crystal & space group & case & method & result \\
\hline
hafnium iron germanide HfFeGe & P4/nmm, #129 & - & GGA-PBEsol & lattice parameter a 3.839 Å; c-axis lattice parameter 6.213 Å; ρ 11.13 g/cm3; average distance from each atom to its closest neighbor 2.498 Å; smallest interatomic separation 2.397 Å \\
Ti4V2C3N3 & P4mm & Fe substituting for V (next to 4 C and 2 N), 1 in 8 & GGA-PBEsol & lattice parameter a 2.951 Å; c-axis lattice parameter 12.69 Å; average nearest-neighbor distance at the 6-coordinate dopant site 2.101 Å; atomic volume change ΔΩ/Ω_0 -0.091 % \\